DFT results

According to scalar-relativistic r²SCAN, an isolated pair of neutral K and Pt atoms (lowest electronic state found, positive if the Pt end is positive) has a dipole moment (0.7 Å apart) of -1.66 D, a dipole moment (0.8 Å apart) of -0.80 D, a dipole moment (0.9 Å apart) of -0.59 D, a dipole moment (1 Å apart) of -0.90 D, a dipole moment (1.1 Å apart) of -1.47 D and a dipole moment (1.2 Å apart) of -2.16 D.

According to DFT (r2SCAN), interstitial B at the intrinsic stacking fault on (111) in cubic Cu (space group Fm3̄m, cubic) has a Bader charge of B (on the lowest site in the fault) of -0.25 e, a distance from B to its nearest atom (on the lowest site in the fault) of 1.943 Å, a Bader charge of B (far from the fault) of -0.25 e, a distance from B to its nearest atom (far from the fault) of 1.94 Å and a relaxation volume (far from the fault) of 10.3 Å³.

At the RPBE + harmonic transition-state theory on rescaled rev-vdW-DF2 geometries and vibrations level, O diffusion toward the bulk at the Al(111) surface (2.0 O atoms per nm², from the lowest-energy adsorption site to the lowest-energy subsurface site at depth ≤ 2.15 Å) shows a log10 of the rate constant in s⁻¹ (200 °C) of -6.7, a log10 of the rate constant in s⁻¹ (300 °C) of -3.2 and a log10 of the rate constant in s⁻¹ (400 °C) of -0.8.

According to CCSD(T)//ωB97X-D3(BJ), the dissociative (e,2e) reaction of gas-phase CuF₂ leading to neutral CuF and the F⁺ ion (remark: not checked against measurements) has a thermochemical threshold energy at 0 K of 21.11 eV.

At the r²SCAN ΔSCF level, a Ga atom (neighbours O at 1.83, 1.84 and 1.85 Å; H at 1.52 Å; nearest metal Ga at 2.97 Å; 1.52 Å from the defect) at an O vacancy holding one H (charge -1; as H on metal; the missing O was bonded to 1 In, 2 Ga and 1 Zn; nearest metals Zn at 1.6 Å, In at 2.0 Å, Ga at 2.3 Å, In at 3.2 Å and Ga at 3.4 Å) in low-density a-InGaZnO₄ (ρ = 5.24 g/cm³) (remark: not checked against measurements; a learned potential made the glass; it may ionize in a larger cell; metals trap two of the electrons, and in HSE06 such forms are almost never as stable as charge +1; without the cell's charged background, about 0.2 eV higher per unit of positive charge) shows a core-level Ga 2p binding-energy shift (relative to its element's mean in the defect-free film) of -0.45 eV.

According to DFT (LDA), rutile TiO₂ with 2 Al_Ti and 1 V_O per 8-f.u. cell (min-energy config. found, (100) film, +1% biaxial strain, SG P1, ideal rutile axes, monodomain, 0 K, const. strain) (remark: the same calculation in r2SCAN+rVV10 missed its lab check; undoped rutile TiO2 comes out much too soft) has a permittivity between fields of ±1 MV/cm (normal to the film) of 30.1, a polarization induced by 1 MV/cm (normal to the film, in the stiffer sense) of 2.49 μC/cm² and an energy density stored at 1 MV/cm (normal to the film, in the stiffer sense) of 1.23 J/cm³.

According to RPBE//rev-vdW-DF2, Si-terminated HfSi(210) (lattice constants b < c < a) with adsorbed SiHI₂ (remark: the same calculation in rev-vdW-DF2 missed its lab check; an adsorbate has partly split) has a formation energy (against HI(g), SiH4(g) and H2(g)) of -2.35 eV.

According to ωB97M-V//ωB97X-D3(BJ), the gas-phase dissociation Co(CO)(NO)(CNMe)⁻ → Co(CO)(CNMe)⁻ + NO (CNMe: methyl isocyanide) (remark: not checked against measurements; the double hybrid and the other functionals disagree; spin-contaminated; a ground state's spin is unsure) has a dissociation energy at 0 K of 2.02 eV.

According to DFT (r2SCAN), an O atom (bonded to 1 In, 1 Ga and 1 Zn; to 2 In, 1 Ga and 1 Zn without the defect; 3.09 Å from the defect) at interstitial H (charge -1; as H on metal; nearest metals Zn at 1.7 Å, In at 1.9 Å, In at 2.6 Å, Zn at 2.7 Å and In at 3.0 Å) in amorphous In-Ga-Zn-O (In:Ga:Zn = 2:1:1) (remark: not checked against measurements; a learned potential made the glass; usually not the lowest form at this charge; without the cell's charged background, about 0.2 eV higher per unit of positive charge; with the core hole its sign may differ) has an initial-state O 1s binding-energy shift (relative to its element's mean in the defect-free film) of -0.07 eV and an initial-state O 1s binding-energy shift (relative to the same atom without the defect) of -0.19 eV.

At the transition-state theory on optB88-vdW//r²SCAN+rVV10 level, the reaction benzaldehyde → benzaldehyde* (bound by its C and its O) on amorphous Al₂O₃ with 7.2 OH/nm² (10 Pa gas pressure, 1.11 nm² cell) (remark: r2SCAN+rVV10 missed its lab check on sticking probabilities; one patch of a glass that a learned potential made; the slab has a lower form; with estimated vibrations) shows a log10 of the rate constant of the reaction from the adsorbed state in s⁻¹ (250 °C) of 0.2.

At the DFT (r2SCAN) level, substitutional Pt (Pt_Si) in diamond cubic Si (space group Fd3̄m, cubic) (spin state with total moment 0 μB for defect charge 0 and 1 μB for defect charge -1) (remark: the spin is unsure; the carrier changes its orbital on the way; such barriers missed their lab check, and real ones can be far lower) shows a Marcus capture barrier (electron capture at charge 0) of 0.00 eV.

At the hybrid DFT (HSE06) level, interstitial N₂ in a-InGaZnO with In:Ga:Zn = 2:2:1 (E_F at the CBM, relative to N₂ gas) (remark: a learned potential made the glass; not checked against measurements; without dispersion) shows a standard deviation over sites beside voids of the formation energy (charge 0) of 0.54 eV.

At the r²SCAN+rVV10 level, a surface Co atom (bonded to 9 Co, and to Cl of the adsorbate; 0.1 Å above the adsorbate-free surface's top heavy atom; one of 6 alike) beside reacted MoCl5 (split into Cl4Mo (on Co) and Cl (on Co)) on bare Co(0001) (coverage 1.19 per nm²) (remark: other products may be lower) shows a shortest bond length Co-Co of 2.42 Å, a longest bond length Co-Co of 2.53 Å and a bond length Co-Cl (to the adsorbate) of 2.43 Å.

According to rev-vdW-DF2, CH₃CO* on Ru(101̄5) (remark: this method missed its lab check) has a formation energy (against CH4(g), H2O(g) and H2(g)) of 1.11 eV.

At the one-shot HSE06 on r²SCAN+rVV10 orbitals and geometries level, an antipolar Pbca HfO₂ (211) slab in vacuum (5 cation layers) (ε_∥ = -3% (biaxial), both faces clean, (hkl) in the 10.0 × 5.2 × 5.0 Å setting) (remark: not checked against measurements) shows a surface energy (mean of both faces, relative to the equally strained crystal) of 1.0 J/m², an energy relative to the bulk monoclinic (P21/c) phase without strain of 425.5 meV per cation and an energy of the equally strained crystal that it was cut from relative to the bulk monoclinic (P21/c) phase without strain of 151.9 meV per cation.

At the CCSD(T)//ωB97X-D3(BJ) level, the gas-phase ion-pair formation e⁻ + SO2(OH) → SO2⁺ + OH⁻ + e⁻ (remark: not checked against measurements) shows a thermochemical threshold energy at 0 K of 11.60 eV.

According to DFT (r2SCAN), an Ag-on-In substitution (Ag_In) in ZB InP (defect charge of -2) has an on-site force constant of Ag (in any direction) of 4.3 eV/Å².

According to r²SCAN+rVV10, Sm-substituted polar orthorhombic HfO₂ with Sm on 6.25% of cation sites and 1.56% of the O sites vacant to compensate it (0 GPa, Hf₃₀Sm₂O₆₃ quasirandom supercell, single configuration) has an effective coordination number of Sm of 6.4, a mean bond length of Sm of 2.316 Å, an effective coordination number of Hf of 6.7, a mean bond length of Hf of 2.129 Å, an effective coordination number of O of 3.4 and a mean bond length of O of 2.134 Å.

According to r²SCAN+rVV10, an inhibitor layer of butanethiol (bound by BuSH + OH* → C4H9S* + H2O) on amorphous MoO₃ with 4.1 × 10¹⁴ OH/cm² (model of Mo native oxide) (supercell area of 1.46 nm²) (remark: this method missed its lab check on layers' densities and losses; one patch of a glass that a learned potential made; this layer may not form) has a reaction energy per added molecule (from 0 to 0.7 per nm²) of -0.06 eV, a reaction energy per added molecule (from 0.7 to 1.4 per nm²) of -0.30 eV, a reaction energy per added molecule (from 1.4 to 2 per nm²) of -0.06 eV, a reaction energy per added molecule (from 2 to 2.7 per nm²) of 0.17 eV and a reaction energy per added molecule (from 2.7 to 3.4 per nm²) of -0.60 eV.

According to transition-state theory on optB88-vdW//r²SCAN+rVV10, the reaction MoCl5 → MoCl4* + Cl* at a full inhibitor layer of methanethiol (bound by MeSH → CH3S* + ½ H2; 7.8 per nm²) on Mo (110), bare (10 Pa gas pressure, 1.54 nm² cell) (remark: not checked against measurements; a product has no bond to the surface, and might desorb; an unconfirmed saddle; each molecule is taken to wait as the bound ion; the adsorbed precursor is ionized, so this holds only at about one per cell; the product can fall back, so it assumes a further step that takes 1 s; with estimated vibrations) has a log10 of the net rate per site in s⁻¹, ignoring competing reactions (250 °C) of -13.7, a log10 of the net rate per site in s⁻¹, ignoring competing reactions (400 °C) of -10.9 and a log10 of the net rate per site in s⁻¹, ignoring competing reactions (550 °C) of -9.3.

According to r²SCAN+rVV10, wurtzite AlN with Lu on 16.7% of the cation sites (stress-free, one quasi-random Al40Lu8N48 cell, single domain) (remark: not checked against measurements) has an elastic constant C11 of 335 GPa, an elastic constant C12 of 142 GPa, an elastic constant C13 of 122 GPa, an elastic constant C33 of 291 GPa and an elastic constant C44 of 103 GPa.

According to scalar-relativistic r²SCAN, a pair of neutral Si and Cl atoms in vacuum (lowest-lying electronic state obtained) has an energy of the next electron configuration found above the lowest (0.15 Å apart) of 0.90 eV, an energy of the next electron configuration found above the lowest (0.35 Å apart) of 0.37 eV, an energy of the next electron configuration found above the lowest (0.5 Å apart) of 0.31 eV, an energy of the next electron configuration found above the lowest (0.6 Å apart) of 0.95 eV, an energy of the next electron configuration found above the lowest (0.8 Å apart) of 0.60 eV and an energy of the next electron configuration found above the lowest (0.9 Å apart) of 0.68 eV.

According to DFT-PBEsol, the step along [011] on the (100) surface of cubic TiN (space group Fm3̄m, cubic) (unreconstructed single-layer step, vicinal (7 1̄ 1) surface, terrace width 10.4 Å, second most stable edge termination in PBEsol at mid-range chemical potentials, lowest-coordinated atom Ti (CN 3), deficit of 0.5 N atoms per period relative to bulk and terraces, for the Ti atom with CN 3 (cutoff 2.53 Å)) has an outward displacement from the bulk site (normal to the vicinal surface) of -0.17 Å, a mean change in its bond lengths from the bulk of -6.3 % and a centre of its occupied d states (relative to the Fermi level) of -2.84 eV.

At the r²SCAN+rVV10 level, Ce-doped polar orthorhombic HfO₂ (Pca2₁) with Ce on 6.25% of cation sites (biaxially strained (-3%) (001) film, one Hf₃₀Ce₂O₆₄ special quasi-random supercell, monodomain state, direction 1 the long axis and direction 3 the polar axis, with P measured from fluorite) (remark: not checked against measurements) shows a piezoelectric constant e31 of -0.66 C/m², a piezoelectric constant e32 of -1.57 C/m², a piezoelectric constant e15 of 0.07 C/m² and a piezoelectric constant e24 of 0.86 C/m².